First-principles data

amorphous oxide of In and Ga in the atomic ratio 1:5, Ga atom (bonded to 4 O; 3.28 Å from the defect) at interstitial H (charge +1; as a hydroxyl; nearest metals Ga at 2.2 Å, Ga at 2.5 Å, In at 2.6 Å, Ga at 2.8 Å and Ga at 3.0 Å) by r²SCAN (remark: not checked against measurements; a learned potential made the glass; without the cell's charged background, about 0.2 eV higher per unit of positive charge; with the core hole its sign may differ) → initial-state contribution to the Ga 1s binding energy shift from the average over Ga atoms in the defect-free film 0.50 eV, change in the atom's initial-state Ga 1s binding energy on introducing the defect 0.11 eV
amorphous oxide with a metal composition of In:Ga:Zn = 1:4:1, Ga atom (bonded to 5 O; 3.78 Å from the defect) at an O vacancy (charge +2; the missing O was bonded to 1 In, 1 Ga and 1 Zn; nearest metals Zn at 2.2 Å, In at 2.4 Å, Ga at 2.7 Å, Ga at 3.2 Å and Ga at 3.8 Å) by r²SCAN (remark: not checked against measurements; a learned potential made the glass; without the cell's charged background, about 0.2 eV higher per unit of positive charge; with the core hole its sign may differ) → initial-state contribution to the Ga 1s binding energy shift from the average over Ga atoms in the defect-free film -0.22 eV, change in the atom's initial-state Ga 1s binding energy on introducing the defect 0.03 eV
amorphous Ga-Zn oxide (Ga:Zn = 1:5), Ga atom (bonded to 4 O; 3.13 Å from the defect) at an O vacancy (charge +2; the missing O was bonded to 1 Ga and 2 Zn; nearest metals Zn at 2.2 Å, Zn at 2.3 Å, Ga at 2.7 Å, Ga at 3.1 Å and Zn at 3.3 Å) by r²SCAN (remark: not checked against measurements; a learned potential made the glass; includes a lasting rearrangement of the glass; without the cell's charged background, about 0.2 eV higher per unit of positive charge; with the core hole its sign may differ) → initial-state contribution to the Ga 1s binding energy shift from the average over Ga atoms in the defect-free film 0.39 eV, change in the atom's initial-state Ga 1s binding energy on introducing the defect 0.30 eV
amorphous oxide of In and Ga in the atomic ratio 1:2, Ga atom (neighbours O at 1.82, 1.86 and 1.92 Å; H at 1.57 Å; nearest metal Ga at 3.06 Å; 1.57 Å from the defect) at an O vacancy holding one H (charge -1; as H on metal; the missing O was bonded to 1 In and 2 Ga; nearest metals Ga at 1.8 Å, In at 2.1 Å, Ga at 2.4 Å, In at 3.0 Å and Ga at 3.6 Å) by r²SCAN (remark: not checked against measurements; a learned potential made the glass; it may ionize in a larger cell; metals trap two of the electrons, and in HSE06 such forms are almost never as stable as charge +1; without the cell's charged background, about 0.2 eV higher per unit of positive charge; with the core hole its sign may differ) → initial-state contribution to the Ga 1s binding energy shift from the average over Ga atoms in the defect-free film 0.05 eV, change in the atom's initial-state Ga 1s binding energy on introducing the defect 0.16 eV
amorphous In-Ga oxide (In:Ga = 3:1), Ga atom (bonded to 6 O; 3.88 Å from the defect) at an O vacancy holding two H (charge 0; as two H on metals; the missing O was bonded to 4 In; nearest metals In at 2.2 Å, In at 2.2 Å, In at 2.2 Å, In at 2.4 Å and In at 3.7 Å) by r²SCAN (remark: not checked against measurements; a learned potential made the glass; with the core hole its sign may differ) → initial-state contribution to the Ga 1s binding energy shift from the average over Ga atoms in the defect-free film 0.28 eV, change in the atom's initial-state Ga 1s binding energy on introducing the defect 0.01 eV
amorphous oxide of Ga and Zn in the atomic ratio 5:1, Ga atom (bonded to 4 O; 3.00 Å from the defect) at an O vacancy holding two H (charge 0; as two H on metals; the missing O was bonded to 2 Ga and 1 Zn; nearest metals Ga at 1.7 Å, Ga at 1.9 Å, Zn at 2.0 Å, Ga at 3.0 Å and Ga at 3.2 Å) by r²SCAN (remark: not checked against measurements; a learned potential made the glass; with the core hole its sign may differ) → initial-state contribution to the Ga 1s binding energy shift from the average over Ga atoms in the defect-free film -0.12 eV, change in the atom's initial-state Ga 1s binding energy on introducing the defect -0.16 eV
Ga2O3 in the amorphous phase, Ga atom (bonded to 5 O; 3.27 Å from the defect) at an O vacancy (charge +2; the missing O was bonded to 3 Ga; nearest metals Ga at 1.7 Å, Ga at 2.0 Å, Ga at 2.8 Å, Ga at 3.3 Å and Ga at 3.3 Å) by r²SCAN (remark: not checked against measurements; a learned potential made the glass; includes a lasting rearrangement of the glass; without the cell's charged background, about 0.2 eV higher per unit of positive charge; with the core hole its sign may differ) → initial-state contribution to the Ga 1s binding energy shift from the average over Ga atoms in the defect-free film 0.37 eV, change in the atom's initial-state Ga 1s binding energy on introducing the defect 0.35 eV
amorphous oxide of In and Ga in the atomic ratio 1:1, Ga atom (with a share of the trapped electrons; neighbours O at 1.85 and 1.88 Å; H at 1.60 Å; nearest metal In at 2.57 Å; 1.27 Å from the defect) at an O vacancy with one H 2.4 Å away (charge -1; as H on metal; the missing O was bonded to 1 In and 2 Ga; the metals nearest to the vacant site are Ga at 1.3 Å, In at 1.9 Å, Ga at 2.2 Å, Ga at 3.6 Å and In at 3.6 Å) by r²SCAN (remark: not checked against measurements; a learned potential made the glass; metals trap two of the electrons, and in HSE06 such forms are almost never as stable as charge +1; without the cell's charged background, about 0.2 eV higher per unit of positive charge; with the core hole its sign may differ) → initial-state contribution to the Ga 1s binding energy shift from the average over Ga atoms in the defect-free film -0.12 eV, change in the atom's initial-state Ga 1s binding energy on introducing the defect -0.04 eV
amorphous oxide with a metal composition of In:Ga:Zn = 1:2:1, Ga atom (with a share of the trapped electrons; neighbours O at 1.90, 1.98 and 2.07 Å; nearest metal Zn at 2.58 Å; 1.57 Å from the defect) at an O vacancy holding one H (charge -1; as H on metal; the missing O was bonded to 1 In, 1 Ga and 1 Zn; nearest metals Ga at 1.6 Å, Zn at 1.7 Å, In at 2.5 Å, Zn at 3.2 Å and Ga at 3.2 Å) by r²SCAN (remark: not checked against measurements; a learned potential made the glass; metals trap two of the electrons, and in HSE06 such forms are almost never as stable as charge +1; without the cell's charged background, about 0.2 eV higher per unit of positive charge; with the core hole its sign may differ) → initial-state contribution to the Ga 1s binding energy shift from the average over Ga atoms in the defect-free film -0.01 eV, change in the atom's initial-state Ga 1s binding energy on introducing the defect -0.18 eV
amorphous oxide with a metal composition of In:Ga:Zn = 3:1:2, Ga atom (bonded to 4 O; 3.18 Å from the defect) at interstitial H (charge +1; as a hydroxyl; nearest metals Zn at 2.4 Å, Zn at 2.5 Å, Zn at 2.7 Å, Zn at 2.8 Å and Ga at 3.1 Å) by r²SCAN (remark: not checked against measurements; a learned potential made the glass; without the cell's charged background, about 0.2 eV higher per unit of positive charge; with the core hole its sign may differ) → initial-state contribution to the Ga 1s binding energy shift from the average over Ga atoms in the defect-free film 0.05 eV, change in the atom's initial-state Ga 1s binding energy on introducing the defect 0.01 eV
amorphous oxide with a metal composition of In:Ga:Zn = 2:3:1, Ga atom (bonded to 4 O; 3.96 Å from the defect) at interstitial H (charge -1; as H on metal; nearest metals Zn at 1.6 Å, Ga at 1.7 Å, Ga at 3.2 Å, Ga at 3.5 Å and Zn at 3.6 Å) by r²SCAN (remark: not checked against measurements; a learned potential made the glass; usually not the lowest form at this charge; without the cell's charged background, about 0.2 eV higher per unit of positive charge; with the core hole its sign may differ) → initial-state contribution to the Ga 1s binding energy shift from the average over Ga atoms in the defect-free film 0.36 eV, change in the atom's initial-state Ga 1s binding energy on introducing the defect 0.27 eV
amorphous oxide with a metal composition of In:Ga:Zn = 2:1:3, Ga atom (bonded to 4 O; 1.94 Å from the defect) at an O vacancy (charge +2; the missing O was bonded to 2 Ga and 2 Zn; nearest metals Ga at 1.9 Å, Zn at 2.4 Å, Ga at 2.4 Å, Zn at 2.5 Å and Zn at 3.6 Å) by r²SCAN (remark: not checked against measurements; a learned potential made the glass; includes a lasting rearrangement of the glass; without the cell's charged background, about 0.2 eV higher per unit of positive charge; with the core hole its sign may differ) → initial-state contribution to the Ga 1s binding energy shift from the average over Ga atoms in the defect-free film 0.28 eV, change in the atom's initial-state Ga 1s binding energy on introducing the defect 0.42 eV